Simulation summary

| crystal | space group | functional | density of states within about 0.2 eV of the Fermi level [states/eV per atom] | mean Fermi velocity [10⁵ m/s] |
|---|---|---|---|---|
| hcp elemental silver | P6₃/mmc | GGA-PBE | 0.289 | 13.43 |